Computed values

a regular Zn-O bond near the interface of amorphous HfO2 on amorphous InGa3Zn2O8, 0.3 Å into the amorphous HfO2 from interface 1, total charge 0, reaction: Zn-O + H2 → Zn-H + H-O; r2SCAN meta-GGA (remark: one path at one site in one model; the bonds that change differ from those named; not checked against measurements); formation energy of the initial state from the neutral site and gas-phase H2: 0.72 eV; ΔE_TS vs. neutral site + H2(g): 0.78 eV
MoOBr4 surface species on a Mo3Si(110) slab with silicon termination; rev-vdW-DF2; d(Mo_ads–Si_surf), shortest: 2.54 Å; shortest molybdenum-molybdenum bond from adsorbate to surface: 2.55 Å; d(Br_ads–Mo_surf), shortest: 2.62 Å; d(Br_ads–Si_surf), shortest: 2.37 Å; d(O_ads–Si_surf), shortest: 1.70 Å; d(O_ads–Mo_surf), shortest: 2.15 Å